Calculated properties

Compound & System & Functional & Quantum tunnelling correction factor at 100 °C from the Eckart model for the highest transition state & Quantum tunnelling correction factor at 200 °C from the Eckart model for the highest transition state & Quantum tunnelling correction factor at 300 °C from the Eckart model for the highest transition state & Quantum tunnelling correction factor at 400 °C from the Eckart model for the highest transition state \\
\hline
gas-phase ligand-exchange reaction RuOF4 + BCl3 → RuOClF3 + BCl2F & - & ωB97M-V//ωB97X-D3(BJ) & 1 & 1 & 1 & 1 \\
gas-phase ligand exchange Mo((CH3)3CN)2(N(CH3)2)2 + SiH(CH3)3 → MoH((CH3)3CN)2(N(CH3)2) + Si(CH3)3(N(CH3)2) & - & ωB97M-V//ωB97X-D3(BJ) & 1 & 1 & 1 & 1 \\
gas-phase ligand substitution of VCl4 with SiH3N(CH3)2, giving V(N(CH3)2)Cl3 and releasing SiH3Cl & - & ωB97M-V//ωB97X-D3(BJ) & 1 & 1 & 1 & 1 \\
protolytic cleavage of a ligand from ReCl5 by (CH3)2NNH2 yielding Re(CH3N(CH3)NH)Cl4 and HCl in the gas phase & - & ωB97M-V//ωB97X-D3(BJ) & 1 & 1 & 1 & 1 \\
protolytic cleavage of a ligand from ZrCl4 by (CH3)3CNH2 yielding Zr((CH3)3CNH)Cl3 and HCl in the gas phase & - & ωB97M-V//ωB97X-D3(BJ) & 1 & 1 & 1 & 1 \\
gas-phase ligand exchange SiF4 + Si(CH3)3(N(CH3)2) → SiF3N(CH3)2 + SiF(CH3)3 & - & ωB97M-V//ωB97X-D3(BJ) & 1 & 1 & 1 & 1 \\
homogeneous gas reaction Si(CH3)4 + GeH2 → CH3GeH2Si(CH3)2CH3 (bond insertion) & - & ωB97M-V//ωB97X-D3(BJ) & 1.1 & 1 & 1 & 1 \\
gas-phase reaction WH2(CH3)4 + H2 → WH3(CH3)3 + CH4 & - & ωB97M-V//ωB97X-D3(BJ) & 1.8 & 1.4 & 1.3 & 1.2 \\
gas-phase ligand-exchange reaction WO2Cl2 + SiH2Cl2 → WH(O)2Cl + SiHCl3 & - & ωB97M-V//ωB97X-D3(BJ) & 1 & 1 & 1 & 1 \\
gas-phase ligand exchange between Sb(N(CH3)2)3 and SiH4 yielding Sb(N(CH3)2)2(SiH3) and HN(CH3)2 & - & ωB97M-V//ωB97X-D3(BJ) & 2 & 1.5 & 1.3 & 1.2 \\
gas-phase ligand-exchange reaction HfI4 + In(CH3)3 → Hf(CH3)I3 + In(CH3)2I & - & ωB97M-V//ωB97X-D3(BJ) & 1 & 1 & 1 & 1 \\
gas-phase ligand exchange Ru(EtCp)(dmpd) + AlCl3 → Ru(EtCp)Cl + Al(dmpd)Cl2 & dmpd: 2,4-dimethylpentadienyl & ωB97M-V//ωB97X-D3(BJ) & 1 & 1 & 1 & 1 \\